Computed values

Q: What does r2SCAN meta-GGA give for tetragonal Sr$_2$CuFeO$_3$S(1 0 0) surface [P4/nmm] (7.7 Å thick layer)?
A: The IP is 3.53 eV.